Crystal, Space group, Method, Atomic volume [Å^3/atom]
SmPtGeBr7, No. 36, r2SCAN+rVV10, 29.8
SrGaO, P21/m, r²SCAN, 18.1
manganese(II) chloride, No. 58, r2SCAN+rVV10, 21.6
HfCr9, No. 123, r2SCAN+rVV10, 13.7
NiPdCu, No. 107, r²SCAN, 12.4
Ag4NiTe4, No. 2, r2SCAN+rVV10, 22.9
CuHfVO5, No. 164, r²SCAN, 16.9
Sr2CrOsO6, R-3, r²SCAN, 11.9
YC, Pna21, r2SCAN+rVV10, 17.1
Mo5As4, No. 87, r²SCAN, 16.9
Pd3RhSe4, No. 10, r²SCAN, 19.8
Sr2MoO5, No. 14, r2SCAN+rVV10, 16.7